At the r2SCAN+U+rVV10 level, VInNa2Br6 (#1) shows an In 5s orbital occupancy per atom of 1.9, a centroid of the occupied In 5s PDOS (E_VBM = 0) of -2.48 eV, an In 5p orbital occupancy per atom of 0.9, a V 3d orbital occupancy per atom of 3.4, a centroid of the occupied V 3d PDOS (E_VBM = 0) of -2.30 eV and a Br 4p orbital occupancy per atom of 5.5. According to r2SCAN, EuAlH5 (P212121) has a H 1s orbital occupancy per atom of 1.2 and a centroid of the occupied H 1s PDOS (E_VBM = 0) of -5.32 eV. At the r2SCAN level, NiCu2SbS4 (#121) shows a Cu 3d orbital occupancy per atom of 9.7, a centre of gravity of the occupied Cu 3d states with respect to the Fermi energy of -2.44 eV, a Ni 3d orbital occupancy per atom of 8.7, a centre of gravity of the occupied Ni 3d states with respect to the Fermi energy of -2.22 eV, a Sb 5s orbital occupancy per atom of 1.7 and a centre of gravity of the occupied Sb 5s states with respect to the Fermi energy of -10.11 eV. At the r2SCAN level, Ru2Ba5O10 (#20) shows a Ba 5p orbital occupancy per atom of 5.9, a centroid of the occupied Ba 5p PDOS (E_VBM = 0) of -11.32 eV, a Ru 4d orbital occupancy per atom of 5.6, a centroid of the occupied Ru 4d PDOS (E_VBM = 0) of -4.13 eV, an O 2p orbital occupancy per atom of 5.1 and a centroid of the occupied O 2p PDOS (E_VBM = 0) of -2.45 eV. According to r2SCAN+rVV10, C2H9GeNO (Pnma) has a Ge 4p orbital occupancy per atom of 2.1, a centroid of the occupied Ge 4p PDOS (E_VBM = 0) of -3.98 eV, a C 2p orbital occupancy per atom of 3.1, a centroid of the occupied C 2p PDOS (E_VBM = 0) of -5.58 eV, an O 2p orbital occupancy per atom of 4.6 and a centroid of the occupied O 2p PDOS (E_VBM = 0) of -3.82 eV. At the r2SCAN level, YDy2K3O6 (#12) shows a K 3p orbital occupancy per atom of 6.0, a centroid of the occupied K 3p PDOS (E_VBM = 0) of -12.19 eV, a Dy 5d orbital occupancy per atom of 1.3, a centroid of the occupied Dy 5d PDOS (E_VBM = 0) of -1.61 eV, an Y 4d orbital occupancy per atom of 1.2 and a centroid of the occupied Y 4d PDOS (E_VBM = 0) of -1.57 eV. At the r2SCAN level, ZrHf2N4 (#63) shows a Hf 5d orbital occupancy per atom of 2.0, a centroid of the occupied Hf 5d PDOS (E_VBM = 0) of -3.59 eV, a Zr 4d orbital occupancy per atom of 2.0, a centroid of the occupied Zr 4d PDOS (E_VBM = 0) of -3.37 eV, a N 2p orbital occupancy per atom of 4.2 and a centroid of the occupied N 2p PDOS (E_VBM = 0) of -2.94 eV. At the r2SCAN+rVV10 level, 1T-vanadium diselenide shows a V 3d orbital occupancy per atom of 3.8, a centre of gravity of the occupied V 3d states with respect to the Fermi energy of -2.49 eV, a Se 4p orbital occupancy per atom of 4.4 and a centre of gravity of the occupied Se 4p states with respect to the Fermi energy of -3.26 eV. According to r2SCAN, La2Pt4InGa3 (P-4m2) has an In 5s orbital occupancy per atom of 1.1, a centre of gravity of the occupied In 5s states with respect to the Fermi energy of -5.99 eV, an In 5p orbital occupancy per atom of 2.0, a centre of gravity of the occupied In 5p states with respect to the Fermi energy of -3.35 eV, a Ga 4s orbital occupancy per atom of 1.2 and a centre of gravity of the occupied Ga 4s states with respect to the Fermi energy of -6.82 eV. At the r2SCAN level, Sr4Au3Ge (Pmm2) shows an Au 5d orbital occupancy per atom of 9.8, a centre of gravity of the occupied Au 5d states with respect to the Fermi energy of -4.67 eV, a Ge 4s orbital occupancy per atom of 1.8, a centre of gravity of the occupied Ge 4s states with respect to the Fermi energy of -7.81 eV, a Ge 4p orbital occupancy per atom of 3.9 and a centre of gravity of the occupied Ge 4p states with respect to the Fermi energy of -1.38 eV. At the r2SCAN level, NbCoAs (Pnma) shows an As 4p orbital occupancy per atom of 3.6 and a centre of gravity of the occupied As 4p states with respect to the Fermi energy of -5.48 eV. According to r2SCAN+rVV10, K7O2IBr2 (#139) has a K 3p orbital occupancy per atom of 6.0, a centroid of the occupied K 3p PDOS (E_VBM = 0) of -14.13 eV, an O 2p orbital occupancy per atom of 5.4, a centroid of the occupied O 2p PDOS (E_VBM = 0) of -0.50 eV, an I 5p orbital occupancy per atom of 5.6 and a centroid of the occupied I 5p PDOS (E_VBM = 0) of -3.83 eV. At the r2SCAN level, Ga9Hf2Y (#123) shows an Y 4d orbital occupancy per atom of 2.5, a centre of gravity of the occupied Y 4d states with respect to the Fermi energy of -2.96 eV, a Hf 5d orbital occupancy per atom of 3.3, a centre of gravity of the occupied Hf 5d states with respect to the Fermi energy of -3.08 eV, a Ga 4s orbital occupancy per atom of 1.1 and a centre of gravity of the occupied Ga 4s states with respect to the Fermi energy of -6.60 eV. At the r2SCAN+U level, ScCoSr2O6 (#12) shows a Co 3d orbital occupancy per atom of 6.8, a centre of gravity of the occupied Co 3d states with respect to the Fermi energy of -4.23 eV, a Sc 3d orbital occupancy per atom of 1.3, a centre of gravity of the occupied Sc 3d states with respect to the Fermi energy of -2.80 eV, an O 2p orbital occupancy per atom of 5.0 and a centre of gravity of the occupied O 2p states with respect to the Fermi energy of -2.19 eV. At the r2SCAN+rVV10 level, CeNaCsBr6 (#163) shows a Cs 5p orbital occupancy per atom of 6.0, a centroid of the occupied Cs 5p PDOS (E_VBM = 0) of -6.14 eV, a Ce 5d orbital occupancy per atom of 2.0, a Ce 4f orbital occupancy per atom of 1.0, a centroid of the occupied Ce 4f PDOS (E_VBM = 0) of -0.50 eV and a Br 4p orbital occupancy per atom of 5.4. At the r2SCAN+U+rVV10 level, C3H9Cl3MnN2O2 (#29) shows a C 2p orbital occupancy per atom of 2.7, a centroid of the occupied C 2p PDOS (E_VBM = 0) of -5.70 eV, an O 2p orbital occupancy per atom of 5.0, a centroid of the occupied O 2p PDOS (E_VBM = 0) of -5.03 eV, a Cl 3p orbital occupancy per atom of 5.7 and a centroid of the occupied Cl 3p PDOS (E_VBM = 0) of -2.06 eV. At the r2SCAN level, Zr4GeSb (#124) shows a Sb 5s orbital occupancy per atom of 1.5, a centre of gravity of the occupied Sb 5s states with respect to the Fermi energy of -10.70 eV, a Sb 5p orbital occupancy per atom of 3.5 and a centre of gravity of the occupied Sb 5p states with respect to the Fermi energy of -4.19 eV. According to r2SCAN, Sc3CBi (#63) has a Sc 3d orbital occupancy per atom of 1.8, a centre of gravity of the occupied Sc 3d states with respect to the Fermi energy of -1.94 eV, a C 2p orbital occupancy per atom of 3.5, a centre of gravity of the occupied C 2p states with respect to the Fermi energy of -2.54 eV, a Bi 6s orbital occupancy per atom of 1.7 and a centre of gravity of the occupied Bi 6s states with respect to the Fermi energy of -11.63 eV. According to r2SCAN, Al8Co2Ce (#55) has an Al 3p orbital occupancy per atom of 2.1 and a centre of gravity of the occupied Al 3p states with respect to the Fermi energy of -3.95 eV. According to r2SCAN, AlIr4Mn3 (#47) has a Mn 3d orbital occupancy per atom of 5.5, a centre of gravity of the occupied Mn 3d states with respect to the Fermi energy of -2.95 eV, an Ir 5d orbital occupancy per atom of 8.1, a centre of gravity of the occupied Ir 5d states with respect to the Fermi energy of -3.27 eV, an Al 3p orbital occupancy per atom of 2.3 and a centre of gravity of the occupied Al 3p states with respect to the Fermi energy of -4.68 eV. According to r2SCAN+rVV10, TaNb2Te6 (Cm) has a Te 5p orbital occupancy per atom of 4.2 and a centre of gravity of the occupied Te 5p states with respect to the Fermi energy of -3.06 eV. According to r2SCAN, dimolybdenum carbide (#58) has a Mo 4d orbital occupancy per atom of 5.1, a centre of gravity of the occupied Mo 4d states with respect to the Fermi energy of -3.42 eV, a C 2p orbital occupancy per atom of 3.2 and a centre of gravity of the occupied C 2p states with respect to the Fermi energy of -5.47 eV. At the r2SCAN level, Ba3Sr2Si2N6 (C2/c) shows a Ba 5p orbital occupancy per atom of 5.9, a centroid of the occupied Ba 5p PDOS (E_VBM = 0) of -12.43 eV, a Si 3p orbital occupancy per atom of 1.2, a centroid of the occupied Si 3p PDOS (E_VBM = 0) of -3.54 eV, a N 2p orbital occupancy per atom of 4.6 and a centroid of the occupied N 2p PDOS (E_VBM = 0) of -1.83 eV. According to r2SCAN, In9Zn2Y3 (#71) has an Y 4d orbital occupancy per atom of 2.2, a centre of gravity of the occupied Y 4d states with respect to the Fermi energy of -2.14 eV, a Zn 3d orbital occupancy per atom of 10, a centre of gravity of the occupied Zn 3d states with respect to the Fermi energy of -7.92 eV, an In 5s orbital occupancy per atom of 1.1 and a centre of gravity of the occupied In 5s states with respect to the Fermi energy of -6.11 eV. According to r2SCAN+rVV10, CsLaGeSe4 (P21) has a Cs 5p orbital occupancy per atom of 6.0, a centroid of the occupied Cs 5p PDOS (E_VBM = 0) of -7.83 eV, a La 5d orbital occupancy per atom of 1.7, a La 4f orbital occupancy per atom of 0.2, a centroid of the occupied La 4f PDOS (E_VBM = 0) of -1.04 eV and a Ge 4s orbital occupancy per atom of 1.2. According to r2SCAN+rVV10, C16H16I2O14Zn2 (#5) has a Zn 3d orbital occupancy per atom of 10, a centroid of the occupied Zn 3d PDOS (E_VBM = 0) of -4.02 eV, a H 1s orbital occupancy per atom of 0.4, a centroid of the occupied H 1s PDOS (E_VBM = 0) of -6.68 eV, a C 2p orbital occupancy per atom of 2.5 and a centroid of the occupied C 2p PDOS (E_VBM = 0) of -4.92 eV. According to r2SCAN+rVV10, C13H13F2IN2 (#2) has a C 2p orbital occupancy per atom of 2.8, a centroid of the occupied C 2p PDOS (E_VBM = 0) of -5.39 eV, a H 1s orbital occupancy per atom of 0.7, a centroid of the occupied H 1s PDOS (E_VBM = 0) of -5.92 eV, a N 2p orbital occupancy per atom of 3.3 and a centroid of the occupied N 2p PDOS (E_VBM = 0) of -4.18 eV. At the r2SCAN+rVV10 level, Sb4Se3S3 (#26) shows a Sb 5s orbital occupancy per atom of 1.9, a centroid of the occupied Sb 5s PDOS (E_VBM = 0) of -8.21 eV, a Sb 5p orbital occupancy per atom of 2.4, a Se 4p orbital occupancy per atom of 4.5, a centroid of the occupied Se 4p PDOS (E_VBM = 0) of -2.46 eV and a S 3p orbital occupancy per atom of 4.6. According to r2SCAN, IrRhCo (#156) has a Co 3d orbital occupancy per atom of 7.6, a centre of gravity of the occupied Co 3d states with respect to the Fermi energy of -2.84 eV, a Rh 4d orbital occupancy per atom of 8.2, a centre of gravity of the occupied Rh 4d states with respect to the Fermi energy of -3.09 eV, an Ir 5d orbital occupancy per atom of 7.9 and a centre of gravity of the occupied Ir 5d states with respect to the Fermi energy of -3.72 eV. At the r2SCAN level, Zn7Ni5La (#44) shows a Zn 3d orbital occupancy per atom of 10 and a centre of gravity of the occupied Zn 3d states with respect to the Fermi energy of -7.54 eV. At the r2SCAN level, SrCu2SiSe4 (I222) shows a Cu 3d orbital occupancy per atom of 9.8, a centroid of the occupied Cu 3d PDOS (E_VBM = 0) of -2.42 eV, a Si 3p orbital occupancy per atom of 2.3, a Se 4p orbital occupancy per atom of 4.8 and a centroid of the occupied Se 4p PDOS (E_VBM = 0) of -4.03 eV. According to r2SCAN, TaSc6O12 (#148) has a Sc 3d orbital occupancy per atom of 1.2, a centre of gravity of the occupied Sc 3d states with respect to the Fermi energy of -2.33 eV, a Ta 5d orbital occupancy per atom of 2.3, a centre of gravity of the occupied Ta 5d states with respect to the Fermi energy of -3.58 eV, an O 2p orbital occupancy per atom of 4.9 and a centre of gravity of the occupied O 2p states with respect to the Fermi energy of -1.88 eV.